Computed values

[PET-MAD-S 1.6 (machine-learned potential)] VGaO2(11-20) in No. 166, thickness t = 8.3 Å: γ_surf = 1.38 J/m2
[WC] Sn8Si4Ge11N in No. 38: near-Fermi-level density of states (DOS, window half-width ≈ 0.4 eV) = 0.216 states/eV per atom
[HSE06+D3(BJ)] TaW2MoS8 in P1, neutral S vacancy (site 6 of 8), 24-atom cell, from the pure elements (remark: doubtful: it includes the strain energy of another functional's geometry): E_f = 3.51 eV
[HSE06] K2HOBr(010) in No. 11, thickness t = 6.3 Å: ionization potential (IP) = 5.54 eV
[rSCAN] RbGa2F7 in Cmmm (remark: doubtful: it includes the strain energy of another functional's geometry): formation energy per atom = -2.89 eV atom⁻¹
[r2SCAN] Rh7Pt2 in No. 162: unit-cell parameter a = 4.698 angstrom, lattice constant c = 6.652 angstrom, theoretical density = 14.51 g/cc, avg. NN distance r_NN = 2.675 angstrom, minimum interatomic distance = 2.657 angstrom
[LDA] Sc2ZrCoCu2Al3 in No. 38, neutral zirconium vacancy, vs. pure elements, 36 atoms/cell (remark: doubtful: it includes the strain energy of another functional's geometry): E_f = 3.56 eV
[HSE06] ZrCrGe(10-10) in No. 189, thickness t = 17.5 Å (remark: doubtful: it includes the strain energy of another functional's geometry): γ_surf = 2.24 J/m2
[GAM] CuMnZrS4 in No. 74: near-Fermi-level density of states (DOS, window half-width ≈ 0.4 eV) = 0.318 states/eV per atom, spin polarisation in the vicinity of the Fermi level = 85.51 %, highest spin magnetic moment among all atomic sites = 4.042 Bohr magnetons
[HSE06] BeHg2Te3 in No. 156, neutral tellurium vacancy (site 6 of 6), simulation box of 36 atoms: computed energy gap between occupied and unoccupied states = 0.455 eV, net spin magnetic moment per cell = 0.000 Bohr magnetons, highest spin magnetic moment among all atomic sites = 0.000 Bohr magnetons
[r2SCAN] Hf3MoC2Si2 in No. 156, neutral hafnium vacancy (site 3 of 3), simulation box of 32 atoms: mean radial displacement of the defect's first coordination shell (positive outward) = 0.018 angstrom, greatest distance moved by any host atom = 0.200 angstrom
[WC] BaZn2 in Imma: near-Fermi-level density of states (DOS, window half-width ≈ 0.4 eV) = 0.682 states/eV per atom
[HSE06] Hf4InN in No. 10 (remark: doubtful: the average over energy may be far from the value at the Fermi level itself, and can even change the other way): near-Fermi-level density of states (DOS, window half-width ≈ 0.4 eV) = 0.417 states/eV per atom
[MS0] TaVCrC2 in No. 160, silicon dopant on a carbon site (next to 3 Ta and 3 V), 1-in-14 replacement (remark: doubtful: it includes the strain energy of another functional's geometry): energy of substitution = 3.62 eV
[r2SCAN] Mg2WO5 in No. 63, fluorine dopant on an oxygen site (3-fold site), 1-in-30 replacement: net spin magnetic moment per cell = 1 Bohr magnetons, highest spin magnetic moment among all atomic sites = 0.398 Bohr magnetons
[HSE06] MgCd4S3Se2 in R3m, (11-20) surface, 8.3 Å film: γ_surf = 0.37 J/m2
[HSE06] TaMo10 in C2/m, (110) surface, 12.4 Å film (remark: doubtful: it includes the strain energy of another functional's geometry): γ_surf = 3.50 J/m2
[PBEsol] Y2Co2In in No. 127 (remark: doubtful): highest spin magnetic moment among all atomic sites = 0.457 Bohr magnetons
[HSE06] Ti2Mo5 in No. 166, lead dopant on a molybdenum site (site 2 of 3), 1-in-20 replacement (remark: doubtful: it includes the strain energy of another functional's geometry): energy of substitution = 1.58 eV
[MACE-MPA-0 (machine-learned potential)] Pd3Ag in No. 194: volume per atom = 16.1 Å³/atom
[HSE06] HfZrBi in No. 107: near-Fermi-level density of states (DOS, window half-width ≈ 0.4 eV) = 0.595 states/eV per atom
[HISS+SOC] LiLuTe2 in R-3m, (11-20) surface, 18.9 Å film: computed VBM–CBM gap = 1.79 eV
[HSE06+D3(BJ)] Li2UBr6 in P-31c (remark: not the ground state): total magnetic moment per atom = 0.22 Bohr magnetons per atom
[r2SCAN] NiSe2, bromine dopant on a selenium site in a sheet, 3.12% Br substitution: ionization potential (IP) = 5.25 eV